Computed values

Q: What does r²SCAN+rVV10 give for a ferroelectric Pca2_1 Hf0.5Zr0.5O2(001) film sandwiched between O-terminated RuO2(100) electrodes under short-circuit conditions (8 cation planes thick, ordered alloy, rutile RuO2 strained to fit the film, abrupt single-domain model, polarization counted from cubic fluorite, with 1/2 O removed and 1/2 N added for each outermost cation at its top interface, polarized toward the top interface, at the interface that the polarization points away from) (remark: not checked against measurements; an electrode reconstructed; the film became distorted at an interface; the film reconstructed here)?
A: The areal density of Hf(film)–Ru(electrode) contacts is 6.3 per nm², the d_min(Hf_film–Ru_electrode) is 3.05 Å and the average Hf(film)–Ru(electrode) contact distance is 3.20 Å.